Computed values

| Compound | Space group | Functional | Formation energy [eV per atom] |
|---|---|---|---|
| TiBrCl | No. 8 | r2SCAN+D3(BJ) | -1.6 |